Computed values

| formula | space group | theory | visible transmittance T_vis at a film thickness of 10 nm [%] |
|---|---|---|---|
| PdSn | P63/mmc | r2SCAN | 25 |
| Ca2SnS | R-3m | r2SCAN+rVV10 | 51 |
| YGeSe | I4/mmm | r2SCAN | 49 |
| CaGe3Pt4Sr2 | P-4m2 | r2SCAN | 45 |